PBE run on NbVO₄ (No. 109) finished: magnetization M = 0.33 μB per atom
r2SCAN run on YTa₂B₂ (No. 65) finished: magnetization M = 0.00 μB per atom
PBE run on Sr₃(AsO₄)₂ (strontium arsenate) (No. 166) finished: magnetization M = 0.00 μB per atom
r2SCAN run on Mn₄Fe₄Co₇Si₅ (No. 160) finished: magnetization M = 1.33 μB per atom
r²SCAN+rVV10 run on PdICl (P3m1) finished: magnetization M = 0.00 μB per atom
HSEsol run on Li2Mg3Te4 (P-3m1) finished: magnetization M = 0.00 μB per atom
r2SCAN run on perovskite potassium vanadium trifluoride finished: magnetization M = 0.00 μB per atom
r2SCAN run on Li₅MoAs₃ (No. 12) finished: magnetization M = 0.00 μB per atom